Computed values

- C2H6 on the mixed aluminum/nickel-terminated NiAl (110) surface: rev-vdW-DF2 (remark: this method missed its lab check) adsorption energy ΔE_ads (exothermic negative) -0.19 eV, formation energy with CH4(g) and H2(g) as reference states 0.52 eV
- tricarbonyl(2,3-dimethylbutadiene)ruthenium adsorbed on Ru(0001), with a full layer of H in fcc hollows, coverage 0.99 per nm², intact: rev-vdW-DF2 (remark: not checked against measurements) adsorbate binding energy E_b (more negative = stronger binding) -0.56 eV
- Pt(MeCp)Me3 adsorbed on bare Cu(111), undissociated, 1.14 molecules/nm²: vdW-DF2 (remark: the same calculation in r2SCAN+rVV10 missed its lab check) adsorbate binding energy E_b (more negative = stronger binding) -0.56 eV
- atomic F adsorbed on Si-terminated IrSi(011) (axes b < a < c) precovered with 5.7 F per nm², A = 1.57 nm²: optB88-vdW//rev-vdW-DF2 (remark: the same calculation in rev-vdW-DF2 missed its lab check on clean surfaces; the surface itself rearranges; an adsorbed state may be short-lived) adsorption energy ΔE_ads (exothermic negative) -4.46 eV, adsorption energy relative to that on the clean surface (positive = destabilized) 1.02 eV
- AlMe2Cl adsorbed on Ge(111), with one H on each top Ge atom, coverage 0.80 per nm², intact: RPBE-D3//r2SCAN+rVV10 (remark: not checked against measurements; counts from the monomer, though the vapour can be largely dimers) adsorbate binding energy E_b (more negative = stronger binding) -0.51 eV
- tBuCOOH adsorbed on β-Si3N4(0001) with 6.0 F and 6.0 NH per nm², undissociated, 0.67 molecules/nm²: RPBE-D3//r2SCAN+rVV10 (remark: not checked against measurements) adsorbate binding energy E_b (more negative = stronger binding) -0.69 eV
- N2O adsorbed on H-terminated Si(111), with one H on each top Si atom, undissociated, 0.87 molecules/nm²: rev-vdW-DF2//r2SCAN+rVV10 (remark: not checked against measurements; at best metastable, as a reacted form is lower in r2SCAN+rVV10) adsorbate binding energy E_b (more negative = stronger binding) -0.13 eV
- N2H4 on ethylbenzene-modified Mo(110) (1.1 ethylbenzene molecules nm⁻²), 1.75 nm² cell, PhEt: ethylbenzene: rev-vdW-DF2 (remark: this method missed its lab check on clean surfaces) adsorption energy ΔE_ads (exothermic negative) -1.55 eV